B1 N1 Zr4 (space group No. 74) / r2SCAN meta-GGA / calculated E_g: 0.00 eV